DFT results

compound	space group	functional	calculated VBM–CBM gap [eV]
orthorhombic FeSc2Si2	Immm, No. 71	HISS	0.0
Fe6In2B	P-62m	HSE06	0.0